Calculated properties

* SbTe3 (C2/m): r2SCAN+rVV10 hyperbolic bandwidth 0.00 eV, interband ε2 averaged over 800–2500 nm 37